At the r2SCAN level, a monolayer of SnS-type Ge₂STe whose upper sublayer holds Ge and S and whose lower sublayer holds Ge and Te (fixed-lattice homogeneous switching) (remark: not checked against measurements; the gap closes away from the polar form, so it's sensitive to the k-mesh) shows a polarization switching barrier of 560.96 meV per 4-atom cell. According to LDA, SnS-structured monolayer SnGeSSe with Ge and Se uppermost and Sn and S lowermost (fixed-lattice homogeneous switching) (remark: not checked against measurements) has a polarization switching barrier of 12.86 meV per 4-atom cell.